Computed values

Calculations on PbNb2GaSb2 (lead niobium gallium antimonide) in P-4m2, no. 115 with rev-vdW-DF2 (remark: without LO-TO splitting) yield a top zone-centre optical mode of 205 cm⁻¹.